Computed values

| Crystal | Space group | Method | Elastic Debye temperature [K] |
|---|---|---|---|
| TaNi3 | Fmmm | DFT-PBEsol | 425.2 |
| BeZn3TeS3 | R3m | DFT-PBEsol | 344.1 |
| AlInLi₂Te₄ | I4̄, #82 | DFT-PBEsol | 169.1 |
| NiZrSi | Imma, #74 | hybrid DFT (HSE06) | 537.4 |